Calculations on a (10-10)-oriented trigonal MgO₆Sc₂Sn surface [P-3m1, trigonal] (t_film = 8.7 Å) with HSEsol yield a calculated bandgap of 2.81 eV.
With DFT-r2SCAN, we obtain for orthorhombic CaMgP₂Sr [Cmc2₁, orthorhombic] an elastic Debye temperature θD of 386.7 K.
With DFT-PBEsol, we obtain for the (001) surface of AgSn2Bi [Cmcm] (17.1 Å film) a specific surface energy of 0.59 J m-2.
Calculations on a (010)-oriented monoclinic HgSSe₂Zn₂ surface [Cm, monoclinic] (t_film = 8.0 Å) with DFT-HSE06 yield a calculated bandgap of 2.33 eV.
Calculations on a neutral vacant S site (VS) (site 1 of 3) in tetragonal Ba₃Nb₂S₇ [I4/mmm, tetragonal] (24 atoms per supercell, pure elements as reference) with DFT-HSE06 (remark: doubtful: it includes the strain energy of another functional's geometry) yield a ΔEf of 2.62 eV.
With r²SCAN+D3(BJ)-ATM, we obtain for monoclinic Mo₂S₅Se₃Sn₂ [Cm, monoclinic] an E_form of -0.51 eV/atom.
With MACE-MPA-0 (machine-learned potential), we obtain for tetragonal CrN₇Ti₄Zr₂ [I4/mmm, tetragonal] (remark: not the ground state) a VRH shear modulus G of 109.2 GPa, a VRH Young's modulus of 282.9 GPa, a C11 of 392.6 GPa, a C12 of 181.4 GPa, a C13 of 132.0 GPa and a C33 of 403.4 GPa.
With DFT-HSE06, we obtain for a (10-10)-oriented hexagonal Ga₃Ge₂La₃Mn surface [P-62m, hexagonal] (t_film = 12.4 Å) (remark: not the ground state; doubtful: it includes the strain energy of another functional's geometry) a specific surface energy of 1.04 J m-2.